Simulation summary

| Crystal | Functional | Remark | Result |
|---|---|---|---|
| crystalline CuMo on amorphous HfO2 | r2SCAN meta-GGA | a learned potential made the glass | workfunction of the detached gate metal 3.997 eV; ideal work of separation with unrelaxed surfaces 2.178 J/m^2 |
| Pnma BaCO3(001) on C2/m GaTe(20-1) | r2SCAN+rVV10 | - | work of interfacial separation 0.21 J/m^2; minimum interfacial distance 3.23 Å; interface dipole barrier -0.40 eV |
| cubic GaN(110) covered by La2Zr2O7(110) | r2SCAN+rVV10 | - | work of interfacial separation 1.01 J/m^2; minimum interfacial distance 1.89 Å; interface dipole barrier -1.27 eV |
| Pm-3m BaZrO3(100) on P-4m2 HgCdTe2(001) [zincblende (100)] | r2SCAN+rVV10 | - | work of interfacial separation 0.44 J/m^2; minimum interfacial distance 2.48 Å; interface dipole barrier -0.58 eV |
| Im-3m Ta(110) on F-43m BAs(110) | r2SCAN+rVV10 with HSE06 band edges | this method failed a lab check: a barrier's change between two metals on one substrate | barrier height ΦBn 0.98 eV; barrier height ΦBp 0.78 eV |
| largely disordered PbZr deposited on a-Al2O3, interfacial oxygen 4.5 nm⁻² | r2SCAN meta-GGA | a learned potential made the glass; this method failed its lab check | effective metal work function 3.928 eV |
| TaO2(110)/tetragonal GeO2(100) Schottky contact | r2SCAN+rVV10 with HSE06 band edges | this method failed a lab check: a barrier's change between two metals on one substrate | barrier height ΦBn -0.51 eV; barrier height ΦBp 4.26 eV |
| PdGe/GaAs(110) metal-semiconductor junction | r2SCAN with HSE06 band edges | this method failed a lab check: a barrier's change between two contacts on one III–V crystal; this method failed a lab check: a barrier's change between two nitrides or other such compounds on Si or Ge | barrier height ΦBn 0.71 eV; barrier height ΦBp 0.51 eV |